| Crystal | Case | Theory | Computed widest band gap in the vicinity of the Fermi level [eV] | Computed energy gap between occupied and unoccupied states [eV] | expt. |
|---|---|---|---|---|---|
| beta-Li$_{3}$PO$_{4}$ | Si-on-P substitution (SiP), on 1 of 4 sublattice sites | DFT (PBE) | 5.739 | 0.018 | undoped Li3PO4 (γ, Pnma): band gap 8.0 eV (single crystal) |